First-principles data

F substituting for Cl in RbRuCl6 in R-3m (1 in 24) was studied in GGA-PBEsol, where its net spin magnetisation per cell equals 0.000 μB and its largest atomic spin magnetic moment equals 1.649 μB.

Within r²SCAN, Cu2Pd5Ti in I4/mmm, #139 is found to have a lattice constant a of 3.971 Å, a unit-cell edge length c of 14.22 Å, a mass density of 10.47 g/cm³, an average nearest-neighbour interatomic distance of 2.635 Å and a shortest interatomic distance d_min of 2.606 Å.